Calculated properties

Zn4SSe2Te in C2/m; PBEsol; density of states within about 0.2 eV of the Fermi level 0.178 states/eV per atom
FeNi5 in Cmmm; MACE-MPA-0 (machine-learned potential); lowest optical phonon at the zone centre (negative if imaginary) 162.5 cm⁻¹
RuIr2Ag in P3m1; PBEsol; bulk modulus 269 GPa
NbRh5 in Cmmm, biaxially strained by -2.4% in the (001) plane; PET-OMAD-S (machine-learned potential); lowest optical phonon at the zone centre (negative if imaginary) 139.0 cm⁻¹
AgInCl4 in I-4; PET-MAD-S 1.6+D3(BJ) (machine-learned potential); lowest optical phonon at the zone centre (negative if imaginary) 37.71 cm⁻¹
zinc-blende BeSe, under 10 GPa pressure; r²SCAN+D4; static permittivity 7.0
NbTi3Sb2P2 in P3m1; PET-OMat-S (machine-learned potential); lowest optical phonon at the zone centre (negative if imaginary) 92.70 cm⁻¹
RhP in Cmcm; PBEsol; resistivity at 300 K 27.2 μΩ cm